First-principles data

gas-phase reaction Cu(OEt) → Cu + OEt
functional: a collision-limit estimate on r2SCAN-D4//PBE0-D3(BJ)
remark: not checked against measurements
log10 of an upper bound on the high-pressure rate constant in s⁻¹ (200 °C): -10.8
log10 of an upper bound on the high-pressure rate constant in s⁻¹ (300 °C): -6.0
log10 of an upper bound on the high-pressure rate constant in s⁻¹ (400 °C): -2.7

gas-phase reaction Nb(tBu)F4 → NbF4 + tBu
functional: a collision-limit estimate on ωB97M(2)//PBE0-D3(BJ)
remark: not checked against measurements
log10 of an upper bound on the high-pressure rate constant in s⁻¹ (200 °C): -3.3
log10 of an upper bound on the high-pressure rate constant in s⁻¹ (300 °C): 0.6
log10 of an upper bound on the high-pressure rate constant in s⁻¹ (400 °C): 3.3

gas-phase reaction CuF2 → CuF + F
functional: a collision-limit estimate on ωB97M(2)//PBE0-D3(BJ)
remark: not checked against measurements
log10 of an upper bound on the high-pressure rate constant in s⁻¹ (200 °C): -20.0
log10 of an upper bound on the high-pressure rate constant in s⁻¹ (300 °C): -13.6
log10 of an upper bound on the high-pressure rate constant in s⁻¹ (400 °C): -9.1

gas-phase reaction Y(triaz)3 → Y(triaz)2 + triaz, triaz: 1,3-diisopropyltriazenido
functional: a collision-limit estimate on ωB97M-V//PBE0-D3(BJ)
remark: not checked against measurements; the functionals disagree widely
log10 of an upper bound on the high-pressure rate constant in s⁻¹ (200 °C): -32.5
log10 of an upper bound on the high-pressure rate constant in s⁻¹ (300 °C): -22.6
log10 of an upper bound on the high-pressure rate constant in s⁻¹ (400 °C): -15.7

the gas-phase reaction TaMe5 → TaMe4 + Me
functional: a collision-limit estimate on r2SCAN-D4//PBE0-D3(BJ)
remark: not checked against measurements
log10 of an upper bound on the high-pressure rate constant in s⁻¹ (200 °C): -5.0
log10 of an upper bound on the high-pressure rate constant in s⁻¹ (300 °C): -0.7
log10 of an upper bound on the high-pressure rate constant in s⁻¹ (400 °C): 2.2

gas-phase reaction [In(OMe)3]2 → 2 In(OMe)3
functional: a collision-limit estimate on r2SCAN-D4//PBE0-D3(BJ)
remark: not checked against measurements
log10 of an upper bound on the high-pressure rate constant in s⁻¹ (200 °C): -5.1
log10 of an upper bound on the high-pressure rate constant in s⁻¹ (300 °C): -0.9
log10 of an upper bound on the high-pressure rate constant in s⁻¹ (400 °C): 2.0

gas-phase reaction Hf(CH2tBu)Cl3 → HfCl3 + CH2tBu
functional: a collision-limit estimate on CCSD(T)//PBE0-D3(BJ)
remark: not checked against measurements
log10 of an upper bound on the high-pressure rate constant in s⁻¹ (200 °C): -14.6
log10 of an upper bound on the high-pressure rate constant in s⁻¹ (300 °C): -8.6
log10 of an upper bound on the high-pressure rate constant in s⁻¹ (400 °C): -4.4

the gas-phase reaction WOCl4(thf) → WOCl4 + THF, thf: tetrahydrofuran
functional: a collision-limit estimate on ωB97M(2)//PBE0-D3(BJ)
remark: not checked against measurements
log10 of an upper bound on the high-pressure rate constant in s⁻¹ (200 °C): 8.8
log10 of an upper bound on the high-pressure rate constant in s⁻¹ (300 °C): 10.5
log10 of an upper bound on the high-pressure rate constant in s⁻¹ (400 °C): 11.7

gas-phase reaction AsH2(tBu) → AsH2 + tBu
functional: a collision-limit estimate on r2SCAN-D4//PBE0-D3(BJ)
remark: not checked against measurements
log10 of an upper bound on the high-pressure rate constant in s⁻¹ (200 °C): -3.8
log10 of an upper bound on the high-pressure rate constant in s⁻¹ (300 °C): 0.2
log10 of an upper bound on the high-pressure rate constant in s⁻¹ (400 °C): 3.0

the gas-phase reaction VCl3(NiPr2) → VCl3 + NiPr2
functional: a collision-limit estimate on r2SCAN-D4//PBE0-D3(BJ)
remark: not checked against measurements
log10 of an upper bound on the high-pressure rate constant in s⁻¹ (200 °C): -11.2
log10 of an upper bound on the high-pressure rate constant in s⁻¹ (300 °C): -5.7
log10 of an upper bound on the high-pressure rate constant in s⁻¹ (400 °C): -1.9

gas-phase reaction RhCp(C2H4)2 → Rh(C2H4)2 + Cp
functional: a collision-limit estimate on ωB97M-V//PBE0-D3(BJ)
remark: not checked against measurements; unsure, as CCSD(T) disagrees
log10 of an upper bound on the high-pressure rate constant in s⁻¹ (200 °C): -16.2
log10 of an upper bound on the high-pressure rate constant in s⁻¹ (300 °C): -9.9
log10 of an upper bound on the high-pressure rate constant in s⁻¹ (400 °C): -5.5

gas-phase reaction ScCl2(NH2) → ScCl2 + NH2
functional: a collision-limit estimate on ωB97M(2)//PBE0-D3(BJ)
remark: not checked against measurements
log10 of an upper bound on the high-pressure rate constant in s⁻¹ (200 °C): -29.0
log10 of an upper bound on the high-pressure rate constant in s⁻¹ (300 °C): -20.8
log10 of an upper bound on the high-pressure rate constant in s⁻¹ (400 °C): -15.1

gas-phase reaction Li(C5Me5) → Li + C5Me5
functional: a collision-limit estimate on PBE0-D3(BJ)
remark: not checked against measurements
log10 of an upper bound on the high-pressure rate constant in s⁻¹ (200 °C): -14.0
log10 of an upper bound on the high-pressure rate constant in s⁻¹ (300 °C): -8.4
log10 of an upper bound on the high-pressure rate constant in s⁻¹ (400 °C): -4.5

gas-phase reaction [NbCl5]2 → 2 NbCl5
functional: a collision-limit estimate on r2SCAN-D4//PBE0-D3(BJ)
remark: not checked against measurements; at the collision or kT/h limit
log10 of an upper bound on the high-pressure rate constant in s⁻¹ (200 °C): 13.0
log10 of an upper bound on the high-pressure rate constant in s⁻¹ (300 °C): 13.1

the gas-phase reaction Ru(CO)4(PF3) → Ru(CO)4 + PF3
functional: a collision-limit estimate on r2SCAN-D4//PBE0-D3(BJ)
remark: not checked against measurements
log10 of an upper bound on the high-pressure rate constant in s⁻¹ (200 °C): 2.1
log10 of an upper bound on the high-pressure rate constant in s⁻¹ (300 °C): 5.0
log10 of an upper bound on the high-pressure rate constant in s⁻¹ (400 °C): 7.0

the gas-phase reaction BMe2(NHEt) → BMe2 + NHEt
functional: a collision-limit estimate on ωB97M(2)//PBE0-D3(BJ)
remark: not checked against measurements
log10 of an upper bound on the high-pressure rate constant in s⁻¹ (200 °C): -41.1
log10 of an upper bound on the high-pressure rate constant in s⁻¹ (300 °C): -30.4
log10 of an upper bound on the high-pressure rate constant in s⁻¹ (400 °C): -22.9

the gas-phase reaction Te(SiMe3)Cl → TeCl + SiMe3
functional: a collision-limit estimate on ωB97M(2)//PBE0-D3(BJ)
remark: not checked against measurements; spin-orbit coupling is treated only roughly
log10 of an upper bound on the high-pressure rate constant in s⁻¹ (200 °C): -13.3
log10 of an upper bound on the high-pressure rate constant in s⁻¹ (300 °C): -7.8
log10 of an upper bound on the high-pressure rate constant in s⁻¹ (400 °C): -4.0

the gas-phase reaction [Sc(vinyl)3]2 → 2 Sc(vinyl)3
functional: a collision-limit estimate on r2SCAN-D4//PBE0-D3(BJ)
remark: not checked against measurements
log10 of an upper bound on the high-pressure rate constant in s⁻¹ (200 °C): 1.9
log10 of an upper bound on the high-pressure rate constant in s⁻¹ (300 °C): 5.0
log10 of an upper bound on the high-pressure rate constant in s⁻¹ (400 °C): 7.3

gas-phase reaction BMe2Et → BMeEt + Me
functional: a collision-limit estimate on CCSD(T)//PBE0-D3(BJ)
remark: not checked against measurements
log10 of an upper bound on the high-pressure rate constant in s⁻¹ (200 °C): -28.4
log10 of an upper bound on the high-pressure rate constant in s⁻¹ (300 °C): -20.1
log10 of an upper bound on the high-pressure rate constant in s⁻¹ (400 °C): -14.3

the gas-phase reaction ZnMe(NHtBu) → ZnMe + NHtBu
functional: a collision-limit estimate on ωB97M(2)//PBE0-D3(BJ)
remark: not checked against measurements
log10 of an upper bound on the high-pressure rate constant in s⁻¹ (200 °C): -19.1
log10 of an upper bound on the high-pressure rate constant in s⁻¹ (300 °C): -12.5
log10 of an upper bound on the high-pressure rate constant in s⁻¹ (400 °C): -7.9

gas-phase reaction Si(NH2)(NMe2)3 → Si(NH2)(NMe2)2 + NMe2
functional: a collision-limit estimate on r2SCAN-D4//PBE0-D3(BJ)
remark: not checked against measurements
log10 of an upper bound on the high-pressure rate constant in s⁻¹ (200 °C): -20.1
log10 of an upper bound on the high-pressure rate constant in s⁻¹ (300 °C): -13.0
log10 of an upper bound on the high-pressure rate constant in s⁻¹ (400 °C): -8.0

gas-phase reaction ScCl3(C2H4) → ScCl3 + C2H4
functional: a collision-limit estimate on ωB97M-V//PBE0-D3(BJ)
remark: not checked against measurements
log10 of an upper bound on the high-pressure rate constant in s⁻¹ (200 °C): 8.1
log10 of an upper bound on the high-pressure rate constant in s⁻¹ (300 °C): 9.6
log10 of an upper bound on the high-pressure rate constant in s⁻¹ (400 °C): 10.6

gas-phase reaction OsCp2 → OsCp + Cp
functional: a collision-limit estimate on CCSD(T)//PBE0-D3(BJ)
remark: not checked against measurements
log10 of an upper bound on the high-pressure rate constant in s⁻¹ (200 °C): -48.9
log10 of an upper bound on the high-pressure rate constant in s⁻¹ (300 °C): -36.6
log10 of an upper bound on the high-pressure rate constant in s⁻¹ (400 °C): -27.9

the gas-phase reaction [InF3]2 → 2 InF3
functional: a collision-limit estimate on CCSD(T)//PBE0-D3(BJ)
remark: not checked against measurements
log10 of an upper bound on the high-pressure rate constant in s⁻¹ (200 °C): -4.2
log10 of an upper bound on the high-pressure rate constant in s⁻¹ (300 °C): -0.3
log10 of an upper bound on the high-pressure rate constant in s⁻¹ (400 °C): 2.5